First-principles data

Compound & Symmetry & Method & ΔH$_f$ [eV per atom] \\
\hline
Cs$_3$NbO$_2$S$_2$ & #44 & GGA-PBEsol & -1.75 \\